Computed values

## BaSrCa2Au4Zn4 (C2/m, monoclinic)
DFT-PBEsol results
mean distance from Ba to its 14 nearest neighbours: 3.531 Å
mean distance from Sr to its 14 nearest neighbours: 3.508 Å

## Ba2SrCu6Al3 (C2/m, monoclinic)
DFT (r2SCAN) results
mean distance from Ba to its 14 nearest neighbours: 3.545 Å
mean distance from Sr to its 14 nearest neighbours: 3.532 Å

## BaSr2Ca3Mg6 (C2/m, monoclinic)
DFT-PBEsol results
mean distance from Ba to its 14 nearest neighbours: 3.756 Å
mean distance from Sr to its 14 nearest neighbours: 3.739 Å